Simulation summary

[phonons alone in PBEsol, at 300 K] Cu₂Si₂Y [No. 139]: electron mean free path at room temperature = 18.0 nm
[phonons alone in PBEsol, at 300 K] NiTe₂Zr₆ [No. 189]: electron mean free path at room temperature = 5.7 nm
[phonons alone in PBEsol, at 300 K] Au₂BiMg₃ [No. 123]: electron mean free path at room temperature = 9.8 nm
[phonons alone in PBEsol, at 300 K] Ge₂Pd₂Th [No. 139]: electron mean free path at room temperature = 6.4 nm
[phonons alone in PBEsol, at 300 K] hexagonal CW: electron mean free path at room temperature = 25.4 nm
[phonons alone in PBEsol, at 300 K] Mg2Hg [P-62m]: electron mean free path at room temperature = 16.3 nm
[phonons alone in PBEsol, at 300 K] Be₅Pd [No. 216]: electron mean free path at room temperature = 12.6 nm
[phonons alone in PBEsol, at 300 K] STa [No. 187]: electron mean free path at room temperature = 3.7 nm